DFT results

## CaGa4O7(100) covered by Ir(111)
r2SCAN+rVV10 results
minimum interfacial distance: 2.04 angstrom
interface dipole barrier: -0.01 eV

## ZrSe3(001) covered by TaB2(10-11)
r2SCAN+rVV10 results
remark: this method failed a lab check: work of separation
ideal work of separation: 0.83 J/m2

## bilayer with MoSe2 on top of MoSi2N4
HSE06 with r2SCAN's spin-orbit shift results
computed band gap of MoSi2N4: 2.396 eV
computed band gap of MoSe2: 1.795 eV

## SrSe(100)/Sr3SiO(010) heterojunction
r2SCAN+rVV10 with HSE06 band edges results
valence band lineup (SrSe measured from Sr3SiO): -2.97 eV
conduction band lineup (SrSe measured from Sr3SiO): -0.71 eV

## Rh(100)/PdS2(001)
r2SCAN+rVV10 with HSE06 band edges results
remark: this method failed a lab check: a barrier's change between two metals on one substrate
barrier height ΦBn: 0.35 eV
barrier height ΦBp: 0.56 eV

## P2/c ScNbO4(010) on P42/mcm AgTaF6(001)
r2SCAN+rVV10 results
ideal work of separation: 0.87 J/m2
minimum interfacial distance: 2.30 angstrom
interface dipole barrier: 0.63 eV

## ZnCr2O4(100) covered by CuGaO2(01-12)
r2SCAN+rVV10 results
minimum interfacial distance: 1.93 angstrom
interface dipole barrier: -1.35 eV

## AlGaSb (Al content 68.75%)/In0.5Ga0.5As0.25P0.3125Sb0.4375 heterojunction, (001) orientation, at the in-plane lattice constant of InAs
HSE06 + spin-orbit coupling results
conduction band lineup (In0.5Ga0.5As0.25P0.3125Sb0.4375 measured from Al0.6875Ga0.3125Sb): -0.895 eV
valence band lineup (Al0.6875Ga0.3125Sb measured from In0.5Ga0.5As0.25P0.3125Sb0.4375): 0.052 eV
computed band gap of Al0.6875Ga0.3125Sb: 1.298 eV
computed band gap of In0.5Ga0.5As0.25P0.3125Sb0.4375: 0.456 eV

## GaN channel with an amorphous Si0.9Lu0.1O1.95 dielectric
r2SCAN with hybrid band edges results
remark: a learned potential made the glass; this method failed a lab check: barrier for electrons
conduction band offset (Si0.9Lu0.1O1.95 relative to GaN): 3.811 eV

## NbIr/InGaP2(001)
r2SCAN results
interfacial energy γ: 0.51 J/m2

## La0.5Bi0.5ScO3/BaTiO3 heterojunction, (001) orientation, at the in-plane lattice constant of Ca0.5Pb0.5Zr0.75Ti0.25O3
a dielectric-dependent hybrid + spin-orbit coupling results
remark: this method failed a lab check: barrier for electrons
conduction band lineup (BaTiO3 measured from La0.5Bi0.5ScO3): -1.324 eV

## Cd(0001) on Ti-ended PbTiO3(100) (tetragonal perovskite structure)
r2SCAN+rVV10 results
remark: this method failed a lab check: a work of adhesion's change between two substrates
ideal work of separation: 0.68 J/m2
work of adhesion (capped at twice the metal surface energy): 0.68 J/m2
θc: 61 deg

## Fm-3m BaO(100) on Pnma Ba3GeO(010)
r2SCAN+rVV10 results
ideal work of separation: 0.64 J/m2
minimum interfacial distance: 2.56 angstrom

## Os(0001) on PtCoO2(11−20) (delafossite structure)
r2SCAN+rVV10 results
ideal work of separation: 3.08 J/m2
work of adhesion (capped at twice the metal surface energy): 3.08 J/m2
θc: 99 deg
equilibrium interface separation deq: 2.08 angstrom

## SrN6(011) covered by Au(110)
r2SCAN+rVV10 results
minimum interfacial distance: 2.29 angstrom
interface dipole barrier: 0.69 eV

## BaZrO3(100) covered by PtSb(10-10)
r2SCAN+rVV10 results
minimum interfacial distance: 2.12 angstrom
interface dipole barrier: 2.95 eV